Computed values

| formula | symmetry | method | remark | formation energy referenced to the R3̄ phases of CrWF₆ and CrWCl₆ [meV per atom] |
|---|---|---|---|---|
| CrWCl₂F₄ | No. 12 | DFT (PBEsol) | doubtful: the cell and its end members may not have kept one structure | 25.96 |
| CrWCl₅F | No. 1 | HSE06 hybrid DFT | not the ground state; doubtful: it includes the strain energy of another functional's geometry | 45.61 |